First-principles data

formula & symmetry & case & method & remark & A_iso(²⁹Si) [MHz] & ²⁹Si anisotropic hyperfine parameter b (with A∥ = a + 2b) [MHz] \\
\hline
3C-SiC & F-43m & Mn on Si's site, 3C polytype, charge -1, spin 2, about Cs symmetry, nucleus: Si with 4 C at 1.86 to 1.90 Å, 3.07 Å from the atom with the most spin, mean of 4 alike, the lower in isotropic coupling's size of 2 such & r²SCAN on HSE06 geometries & the isotropic part lacks core polarization & -7.96 & -0.53 \\